First-principles data

[ωB97M-V/C-PCM//B3LYP-D4] the aqueous cleavage of the Si-N bond of Si(OH)3-NH2 (a cluster model of silicon nitride) by OH⁻ with N(CH3)4⁺, 3 further explicit waters, etchant at 1 mol/L, its parts already together, an alternative to the lowest path found, associative path (remark: this method missed its lab check; ωB97M-V's Si-N barriers are far below those from measured etch rates): Gibbs free energy barrier at 25 °C (largest rise from the reactants or any preceding minimum) = 69.2 kJ/mol
[DFT (PBEsol)] tetragonal (P42/nmc) ZrO2 co-doped with 6.25 at.% Lu and 6.25 at.% Nb (cation basis), stress-free, one quasi-random Zr28Lu2Nb2O64 cell (remark: the same calculation in r2SCAN+rVV10 missed its lab check): ΔE relative to the polar Pca2_1 phase = 18.3 meV per formula unit
[scalar-relativistic PBE0] pair of neutral N and Zn atoms in vacuum, lowest electronic state found, head-on collision, by centre-of-mass energy (remark: not checked against measurements): r_min(E = 1 eV) = 1.586 angstrom, r_min(E = 3 eV) = 1.418 angstrom, r_min(E = 10 eV) = 1.213 angstrom, r_min(E = 30 eV) = 0.998 angstrom, r_min(E = 100 eV) = 0.749 angstrom, r_min(E = 300 eV) = 0.551 angstrom
[a collision-limit estimate on PBE0-D3(BJ)] the gas-phase reaction MoOCl4 → MoCl4 + O (remark: not checked against measurements): log10 of an upper bound on the high-pressure rate constant in s⁻¹ at 200 °C = -30.1, log10 of an upper bound on the high-pressure rate constant in s⁻¹ at 300 °C = -21.8, log10 of an upper bound on the high-pressure rate constant in s⁻¹ at 400 °C = -16.0
[HSE06 hybrid DFT] Si, pair made of substitutional C and interstitial H (C_Si–H_i), net spin 1 μB at charge 0 and 0 μB at charge -1 (remark: such values missed their lab check): luminescence band width at 0 K for capture of a hole by the defect with charge -1 = 0.13 eV
[r2SCAN meta-GGA] Rh (Fm-3m), freestanding 0.27-nm-thick (110)-oriented thin film, 2 atomic layers, 300 K, current along [1-10] (remark: not checked against measurements): ballistic conductance per unit width for a Fermi level shift of -0.2 eV = 6.21 G₀/nm, ballistic conductance per unit width for a Fermi level shift of -0.1 eV = 6.55 G₀/nm, ballistic conductance per unit width for a Fermi level shift of +0.1 eV = 7.40 G₀/nm, ballistic conductance per unit width for a Fermi level shift of +0.2 eV = 7.79 G₀/nm
[r2SCAN-D4//PBE0-D3(BJ)] the gas-phase reaction Ga(NEtMe)3 → Ga(NEtMe)2 + NEtMe (remark: not checked against measurements): bond strength as the dissociation enthalpy at T = 298 K = 271.3 kJ/mol
[r2SCAN meta-GGA] a-GaZnO (Ga:Zn = 1:5), O vacancy holding one H (charge 0; as H on metal; the missing O was bonded to 4 Zn; nearest metals Zn at 1.9 Å, Zn at 1.9 Å, Zn at 1.9 Å, Zn at 2.7 Å and Zn at 2.9 Å) (remark: not checked against measurements; a learned potential made the glass; it may ionize in a larger cell; this form is never the stable one in HSE06): RMS field spread σB of the whole In, Ga and H EPR hyperfine pattern about its center of gravity = 3.3 mT, RMS field spread σB of the whole In, Ga and H EPR hyperfine pattern about its center of gravity (largest single-nucleus contribution excluded) = 2.5 mT, fractional spin participation ratio in a supercell of approximately 150 atoms = 0.058
[CCSD(T)//ωB97X-D3(BJ)] In(CH3)3 + Si2H6 → In(SiH3)(CH3)2 + SiH3CH3 (silylation, gas phase) (remark: not checked against measurements): heat of reaction ΔH at 298 K = -42.0 kJ/mol
[DFT-LDA] orthorhombic Pca2_1 ZrO2 doped with Ge on 3.12% of the cation sites, with uncompensated vacancies on 1.56% of the O sites, stress-free, one quasi-random Zr31GeO63 cell, uniform polarization reversal through the tetragonal structure (remark: not checked against measurements): ΔEsw (switching barrier) = 33.5 meV per formula unit, end-point energy difference of the switching path (final minus initial) at fixed dopant arrangement = 25.2 meV per formula unit, ½ΔP on switching, c-axis component = 50.6 μC/cm²
[r2SCAN+rVV10] non-crystalline Si3N4 with 4.3 surface NH2 and 4.3 surface NH per square nanometer, reaction N-H* + Ru(PhEt)(Et-chd) → N-Ru(Et-chd)(PhEt·H)* (Ru(PhEt)(Et-chd) = (1-ethyl-1,4-cyclohexadiene)(ethylbenzene)ruthenium) at a full inhibitor layer of acetic acid (bound by AcOH + NH2* → C2H3O2* + NH3; 4.3 per nm²), 1.16 nm² cell (remark: not checked against measurements; crowded by its periodic images; its edge-sharing tetrahedra may be unusually reactive; one patch of a glass that a learned potential made; the slab has a lower form): ETS − EIS, with the adsorbed state as initial state (IS) = 3.27 eV
[DFT (PBEsol)] wurtzite Al0.75Sc0.25N in which Ti replaces 8.33% of the cations and C replaces 8.33% of the anions, stress-free, one quasi-random Al32Sc12Ti4C4N44 cell, single domain (remark: not checked against measurements): piezoelectric tensor element e33 = 2.81 C/m2, piezoelectric tensor element e31 = -0.75 C/m2, piezoelectric tensor element e15 = -0.21 C/m2, effective piezoelectric stress coefficient e31,f of a clamped film = -2.66 C/m2
[ωB97M-V without VV10//ωB97X-D3(BJ)] gaseous CN, name: cyano radical: net dipole moment = 1.55 D
[HSE06 ΔSCF on r2SCAN geometries] zinc-blende SiGe (F-43m), interstitial Zn, an ordered alloy, charge +2, atom: Si with 4 Ge at 2.41 to 2.47 Å and 1 Zn at 2.50 Å, 2.5 Å from the defect (remark: such values missed their lab check; one k-point can split like atoms by about 0.3 eV; the frozen core may make Si's shifts 10 to 20% too large): Si 2p XPS chemical shift relative to the defect-free host = 0.80 eV
[ωB97M-V/SMD//B3LYP-D4] aqueous cleavage of the Si-O bond of Si(CH=CH2)(OH)2-OSiH3 (a cluster model of a low-k film or a silane's monolayer) by H3PO4, 3 further explicit waters, etchant at 1 mol/L, an alternative to the lowest path found, associative path (remark: this method missed its lab check): Gibbs free energy barrier at 25 °C (largest rise from the reactants or any preceding minimum) = 89.8 kJ/mol
[r2SCAN meta-GGA] Au, substitutional Si (Si_Au) (remark: the same calculation in PBEsol missed its lab check): V_rel = -2.2 Å³, dE_f/dε for biaxial strain in the (111) plane, tension positive = 11 meV/%, strain derivative of the defect formation energy under uniaxial tension along [100] = 1 meV/%